| Formula | Symmetry | Functional | Remark | Total (electronic + ionic) dielectric constant |
|---|---|---|---|---|
| AgScSiSe4 | I-4 | GGA-PBEsol | - | 10.9 |
| RbAlAsH | P6_3mc | GGA-PBEsol | - | 9.0 |
| LiZrIrSi | F-43m | GGA-PBEsol | - | 28.0 |
| In2Ga3P5 | Imm2 | GGA-PBEsol | doubtful | 13.5 |